r2SCAN+rVV10 gives the band of the Si-O stretch of OH bonded to Si (mixed with the motion of the slab's own bonds; the lower in wavenumber of 2 such; 2 modes per cell) at the reacting site after the step O-H* + O-HfBr3* → (O)2HfBr2* + HBr (earlier: HfBr4 binds at O-H and loses Br as HBr) on amorphous SiO2 with 4.1 OH per nm² (1.5 nm² cell) (remark: such values missed their lab check in r2SCAN+rVV10; one small patch, and a learned potential made the glass; the product may have lower forms) an intensity-weighted mean harmonic frequency of 962 cm⁻¹ and a vibrational wavenumber in the harmonic approximation with hydrogen exchanged for deuterium of 940 cm⁻¹.
r2SCAN+rVV10 predicts that a gain peak (mostly the antisymmetric N-C stretch of CH3 bonded to N; the lower in wavenumber of 2 such) in the infrared difference spectrum (after less before, reacting groups only, field normal to the surface, 20 cm-1 line width) of the step HfCp(NMe2)3 → Hf(C5H5)(NMe2)2* + NMe2* on p(2×2) asymmetric-dimer phase of bare Si(100) (1.2 nm² per periodic cell) (remark: the product may have lower forms) has a harm. freq. of 1144 cm⁻¹.
DFT-r2SCAN predicts that the (Vac_Hf + H_i) complex in ferroelectric orthorhombic hafnium(IV) oxide (charge -1, C1 symmetry, local vibrational mode: the highest of 3, mainly a stretch of O-H) has a harm. freq. of 3510 cm⁻¹, a wavenumber ν̃ in the harmonic approximation for ²H on the defect's H site of 2555 cm⁻¹ and a harmonic wavenumber after ¹⁶O → ¹⁸O isotopic substitution of one oxygen atom 0.98 Å from the defect's hydrogen of 3499 cm⁻¹.
rev-vdW-DF2 predicts that the band of the rock of CH3 bonded to O (4 modes per cell) at the reacting site after the step N-H* + Si(nPr)(OMe)3 → N-Si(nPr)(OMe)2* + MeOH on (0001) surface of β-Si3N4 bearing 6.0 NH2 and 6.0 NH per square nanometer (1.5 nm² per periodic cell) (remark: such values missed their lab check in r2SCAN+rVV10; the product may have lower forms) has an intensity-weighted mean harmonic frequency of 1162 cm⁻¹.